With PBEsol+U, we obtain for Al1 Fe1 La2 O6 (space group C2/m, No. 12) a largest local magnetic moment (spin contribution) of 4.280 μB.
With WC, we obtain for the (010) surface of AgNi2GaF8 (space group Cmmm) (10.1 Å film) a largest local magnetic moment (spin contribution) of 1.685 μB.
Calculations on Nb substituting for Hf in NaBiHf2O6 (space group C2/m) (1 in 6) with r2SCAN+D3(BJ) (remark: doubtful: differences from other cells or methods may come from unequal k-meshes, smearings or other settings) yield a largest local magnetic moment (spin contribution) of 0.430 μB.
With PBEsol, we obtain for a (100)-oriented Br5 Ni1 Rb2 surface (space group I4mm, No. 107) (7.4 Å thick) a largest local magnetic moment (spin contribution) of 0.642 μB.
Calculations on a neutral Ba vacancy in BaSrFe2O6 (space group P4/mmm) (40-atom cell) with HSEsol yield a largest local magnetic moment (spin contribution) of 3.614 μB.
With HISS, we obtain for a (100)-oriented Ir1 O4 Rb4 surface (space group I4/m, No. 87) (16.3 Å thick) (remark: not the ground state) a largest local magnetic moment (spin contribution) of 1.538 μB.
Calculations on Vac_H[0] in As1 Cd1 H1 K2 (space group P2₁/m, No. 11) (periodic cell with 30 atoms) with DD-RSH-CAM (remark: doubtful: the result may have an error that comes from the set-up or the analysis) yield a largest local magnetic moment (spin contribution) of 0.076 μB.
With r2SCAN, we obtain for Te_Hg[0] in Cs1 Hg1 Rb1 Te1 (space group F4̄3m, No. 216) (periodic cell with 32 atoms) (remark: doubtful) a largest local magnetic moment (spin contribution) of 0.794 μB.
With HSE06, we obtain for a (010)-oriented orthorhombic BaVS₃ surface (5.7 Å thick) a largest local magnetic moment (spin contribution) of 1.175 μB.
With r2SCAN+D3(BJ)-ATM, we obtain for Ir substituting for Si in SrSiO3 (space group Pm-3m) (1 in 8) (remark: doubtful: differences from other cells or methods may come from unequal k-meshes, smearings or other settings) a largest local magnetic moment (spin contribution) of 0.431 μB.
With HSEsol, we obtain for Cu1 In2 Mn1 S4 (space group I4̄2m, No. 121) a largest local magnetic moment (spin contribution) of 4.236 μB.
Calculations on Cl4 F2 Rb2 V1 (space group C2/m, No. 12) with PBEsol yield a largest local magnetic moment (spin contribution) of 0.762 μB.
Calculations on NdH2O2Cl (space group P21/m) with PBEsol+U+SOC yield a largest local magnetic moment (spin contribution) of 2.806 μB and a largest orbital moment magnitude on any atom of 1.516 μB.
With r2SCAN, we obtain for a (010)-oriented Bi2 Fe1 Hf1 O6 surface (space group P2₁/c, No. 14) (6.0 Å thick) a largest local magnetic moment (spin contribution) of 3.880 μB.
Calculations on Ca1 O5 V2 (space group P2₁/m, No. 11) with BLYP yield a largest local magnetic moment (spin contribution) of 0.924 μB.
With HSE06, we obtain for Bi1 Cu1 Mn1 Se3 (space group P2₁/m, No. 11) (remark: not the ground state) a largest local magnetic moment (spin contribution) of 4.561 μB.